First-principles data

When In2GeSe4 in C2/m, #12 is calculated with HSE06+D3, the total magnetic moment per atom is 0.00 μB/atom.
We ran r2SCAN+rVV10 on the (11-20) surface of Sc5Te3 in P63/mcm and found that its workfunction is 3.76 eV.